| Crystal | System | Theory | Remark | Mean CN_eff(Gd) | Average length of the bonds formed by gadolinium [Å] | Mean Gd Bader charge [e] | Shortest Gd–Gd distance [Å] | Nearest oxygen vacancy–gadolinium distance [Å] | Mean change of the bond vectors well away from the dopants [Å] |
|---|---|---|---|---|---|---|---|---|---|
| a free-standing (-111) film of 6 cation layers cut from monoclinic (P21/c) ZrO2 | bare, doped with 2 Gd for Zr and 1 O vacancy per 44 Å² cell, dopants in the second cation layer | r2SCAN+rVV10 | not checked against measurements | 7.1 | 2.329 | 2.12 | 3.72 | 3.48 | 0.08 |
| a free-standing (001) film of 6 cation layers cut from monoclinic (P21/c) HfO2 | 2×1 cell, bare, doped with 2 Gd for Hf and 1 O vacancy per 53 Å² cell, dopants in the middle layers | r2SCAN+rVV10 | not checked against measurements; the doped film is only metastable | 6.25 | 2.282 | 2.12 | 5.98 | 2.01 | 0.09 |